Calculated properties

At the r2SCAN level, V_O near the a-HfO2/a-Al2O3 interface (layer: amorphous Al2O3, distance from interface 1: 1.9 Å, bonded atoms: 3 Al) (remark: one site in one model; a metastable level in HSE06; the same calculation in HSE06 missed its lab check) shows a defect level (+1/0) above EV of a-HfO2 of 2.80 eV.
According to r2SCAN, an O vacancy plus added NH near the interface between amorphous HfO2 and the amorphous SiO2 beneath it (at a depth of 1.2 Å in amorphous HfO2 from interface 1) (remark: one site in one model; a metastable level in HSE06; its depth differs with its charge; the same calculation in HSE06 missed its lab check) has a defect level (+1/0) above EV of a-HfO2 of 0.34 eV.